Calculated properties

According to r²SCAN+D3(BJ), hexagonal Sb2Te (P-3m1) (+3% shear strain between [11-20] and [1-100]) has a density of electronic states g(E) within roughly 0.2 eV on either side of the Fermi level of 0.078 states/eV per atom, a total energy per atom referenced to zero strain of 2.651 meV atom⁻¹ and a shear stress τ of 0.887 GPa.

According to DFT (PBEsol), Ir3B2 (Imma, #74) (uniaxial [001] strain of -1.5%, laterally clamped) has a density of electronic states g(E) within roughly 0.2 eV on either side of the Fermi level of 0.358 states/eV per atom, a total energy per atom referenced to zero strain of 5.027 meV atom⁻¹ and a uniaxial stress (tension positive) of -9.165 GPa.

According to hybrid DFT (HSE06), Mn2Al3Ga3 (P2/m, #10) has a density of electronic states g(E) within roughly 0.2 eV on either side of the Fermi level of 0.329 states/eV per atom, a spin polarization around the Fermi energy of -15.07 % and a largest local magnetic moment (spin contribution) of 3.630 Bohr magnetons.

According to DFT (r2SCAN), TaNb2Si2 (P4/mbm, #127) (under biaxial strain of -0.8% in the (110) plane) has a density of electronic states g(E) within roughly 0.2 eV on either side of the Fermi level of 0.560 states/eV per atom, a total energy per atom referenced to zero strain of 2.753 meV atom⁻¹ and an average in-plane stress (tensile positive) of -3.304 GPa.

At the TPSS level, HfIr5Al4 (P4/mmm, #123) (+2.25% axial strain in the [001] direction) shows a density of electronic states g(E) within roughly 0.2 eV on either side of the Fermi level of 0.221 states/eV per atom, a total energy per atom referenced to zero strain of 5.531 meV atom⁻¹ and a uniaxial stress (tension positive) of 5.632 GPa.

At the hybrid DFT (HSE06) level, Ni3Sb2 (Ibam, #72) (under biaxial strain of +1% in the (001) plane) shows a density of electronic states g(E) within roughly 0.2 eV on either side of the Fermi level of 0.328 states/eV per atom, a total energy per atom referenced to zero strain of 1.892 meV atom⁻¹ and an average in-plane stress (tensile positive) of 1.968 GPa.

At the DFT (r2SCAN) level, Pd3Ag2Pb (Cmmm, #65) shows a density of electronic states g(E) within roughly 0.2 eV on either side of the Fermi level of 0.262 states/eV per atom.

At the DFT (PBEsol) level, Mn7Ge (Fm-3m, #225) (remark: doubtful) shows a density of electronic states g(E) within roughly 0.2 eV on either side of the Fermi level of 1.229 states/eV per atom, a spin polarization around the Fermi energy of 14.98 % and a largest local magnetic moment (spin contribution) of 1.665 Bohr magnetons.